{"formula": "InGaZnO4", "sg": "P2/m, #10", "case": "Ag_Ga defect, Ga and Zn ordered in rows, charge 0, atom: O with 1 Ga at 1.95 Å, 1 Ag at 2.02 Å and 2 Zn at 2.06 Å, 2.0 Å from the defect", "xc": "HSE06 ΔSCF on r²SCAN geometries", "remark": "such values missed their lab check", "core-level O 1s binding-energy shift (relative to the same site in the perfect crystal) [eV]": 0.50, "core-level O 1s binding-energy shift (relative to the mean over O's sites in the perfect crystal) [eV]": 0.57}